Computed values

HSE06 gives Pd6CuAl2 (Fmmm) a ΔHf of -0.8 eV/atom.

WC gives hexagonal Zr₄N₂SbS (P6̄m2) (remark: doubtful: it includes the strain energy of another functional's geometry) a ΔHf of -1.5 eV/atom.

SCAN predicts that hexagonal Ti₄AlCN₂ (P6̄m2) (remark: doubtful: it includes the strain energy of another functional's geometry) has a ΔHf of -1.3 eV/atom.

PBEsol gives MoAu3Te4 (P-43m) a ΔHf of 0.0 eV/atom.

MACE-MPA-0 (machine-learned potential) gives rhombohedral Hf₄Mn₂Fe₃Co₃ (R3̄m) a ΔHf of -0.4 eV/atom.

PBEsol predicts that trigonal WV₂S₂Se₄ (P3m1) (remark: doubtful: it includes the strain energy of another functional's geometry) has a ΔHf of -0.8 eV/atom.

SevenNet-0 (machine-learned potential) gives tetragonal FeAg₇ (I4/mmm) a ΔHf of 0.2 eV/atom.

PBEsol predicts that Sc2Si3 (Immm) has a ΔHf of -0.8 eV/atom.

PET-OMat-S (machine-learned potential) gives tetragonal MgPb₄Se₄Te (I4mm) a ΔHf of -0.6 eV/atom.

MS1 predicts that trigonal Bi₂STeH₂ (P3̄m1) has a ΔHf of 0.2 eV/atom.

HSE06 predicts that Ag3HgSe2 (R32) (remark: doubtful: it includes the strain energy of another functional's geometry) has a ΔHf of 0.0 eV/atom.

PET-OMAD-S (machine-learned potential) gives orthorhombic NbWCu₂Al₄ (C222) (C222 atomic arrangement) a ΔHf of -0.1 eV/atom.

r2SCAN predicts that tetragonal Pb₅CdSe₃S₃ (P4/mmm) has a ΔHf of -0.7 eV/atom.

r2SCAN gives hexagonal Y₃Au₂Mg₃ (P6̄2m) a ΔHf of -0.5 eV/atom.

LDA predicts that tetragonal Ca₄Al₄P₄CN₃ (I4mm) (remark: doubtful: it includes the strain energy of another functional's geometry) has a ΔHf of -0.6 eV/atom.

PET-OMAD-S (machine-learned potential) gives triclinic C₁₈H₁₂AgS₁₂ (P1̄) (remark: doubtful: it includes the strain energy of another functional's geometry) a ΔHf of 0.1 eV/atom.

LDA predicts that hexagonal RbCuSe (P6₃/mmc) has a ΔHf of -0.7 eV/atom.

r2SCAN predicts that rhombohedral Hf₄Nb₃C₆ (R3̄m) has a ΔHf of -0.6 eV/atom.

r2SCAN gives cubic TiO (Fm3̄m) a ΔHf of -2.5 eV/atom. Experimentally, TiO (Fm-3m) has a formation enthalpy of -519.7 kJ/mol, or -2.693 eV/atom (cubic, 298 K).

PBEsol predicts that tetragonal MgZnSiAl₂ (I4mm) has a ΔHf of 0.0 eV/atom.

PBEsol gives orthorhombic HfVAl₂N₂ (Amm2) a ΔHf of -0.6 eV/atom.

r²SCAN+SOC predicts that trigonal Sc₃TiSn₂N₂ (P3m1) has a ΔHf of -1.4 eV/atom.

OFR2 gives trigonal In₂AlNAs₂ (P3̄m1) a ΔHf of 0.0 eV/atom.

PET-OMat-S (machine-learned potential) predicts that trigonal IrNi₃Ge₂ (P3m1) has a ΔHf of -0.2 eV/atom.